formula & case & method & shortest bond length Al-Cl [Å] & longest bond length Al-Cl [Å] & bond length Al-C [Å] & shortest bond length Al-Ir (to the surface) [Å] & longest bond length Al-Ir (to the surface) [Å] & height above the adsorbate-free surface's top heavy atom [Å] \\
\hline
bare Ir(111) surface & Al atom (bonded to 2 Cl and C, and to 3 Ir of the surface) of intact adsorbed AlMeCl2, coverage 0.98 per nm² & r2SCAN+rVV10 & 2.11 & 2.24 & 2.27 & 2.44 & 2.92 & 2.1 \\